Computed values

With DFT (r2SCAN), we obtain for Sn2Si3 (Imma) (on the lattice of Ge2Si3) a calculated band gap of 0.00 eV.

With SevenNet-l3i5 (machine-learned potential), we obtain for orthorhombic La4RuAu3 (Pmm2) a volume of 27.0 Å³/atom.

With r2SCAN+SOC, we obtain for tetragonal CuTa2Sb3 (P-4m2) a volume of 19.7 Å³/atom.

With DFT (r2SCAN), we obtain for tetragonal Mn4Co5 (I4/mmm) (+3.6% uniaxial strain along [100], other dimensions held) a mean distance to the nearest neighbour of 2.456 Å, a shortest distance from Co to its first shell of neighbours of 2.444 Å and a longest distance from Co to its first shell of neighbours of 2.607 Å.

With DFT (PBEsol), we obtain for fluorite-type AuIn2 (+3% biaxial strain in the (110) plane, other dimensions held) (remark: doubtful) an energy relative to the unstrained cell of 17.92 meV/atom.

With DFT (PBEsol), we obtain for monoclinic C4H7I2NO2 (Cc) a hole mass (harmonic mean over directions) of 3.427 m_e.

With DFT (PBEsol), we obtain for K2H4FeS2O10 (P-1) a largest spin moment on one atom of 3.588 μB.

With DFT-LDA, we obtain for AuCu3-type YSn3 (Pm-3m) a volume of 24.2 Å³/atom.

Calculations on rhombohedral Ti3FeTe6 (R-3) with PET-OMat-S (machine-learned potential) (remark: without LO-TO splitting) yield a highest zone-center phonon frequency of 250 cm-1.

With hybrid DFT (HSE06), we obtain for tetragonal CaC2 (I4/mmm) (at 6 GPa) a calculated smallest direct gap of 3.387 eV.

With hybrid DFT (HSE06), we obtain for rhombohedral Cu6Pb (R-3m) a density of states within about 0.2 eV of the Fermi level of 0.237 states/eV per atom.

With DFT-LDA, we obtain for C20H12F2N4O4 (C2/c) (+1% biaxial strain in the (100) plane) (remark: doubtful) a mean electron effective mass of 8.52 m_e.

Calculations on trigonal RbCrTe2O8 (P-3) with CHGNet 0.3.0 (machine-learned potential) yield an elastic constant C44 of 10.21 GPa, a Poisson's ratio (Hill average) of 0.280, a longitudinal speed of sound in a polycrystal of 2.982 km/s, a transverse speed of sound in a polycrystal of 1.647 km/s and an elastic Debye temperature of 208.1 K.

With MACE-MPA-0 (machine-learned potential), we obtain for tetragonal ScAgCu2F8 (I-4) (+1.2% biaxial strain in the (001) plane) a volume of 13.0 Å³/atom.

With r2SCAN+D3(BJ), we obtain for tetragonal GeS2 (P4_2/nmc) (at 2 GPa) a hole mass (harmonic mean over directions) of 1.158 m_e.

Calculations on CdHfN2 (I41/amd) with hybrid DFT (HSE06) yield a calculated smallest direct gap of 2.773 eV and a hole mass (harmonic mean over directions) of 0.550 m_e.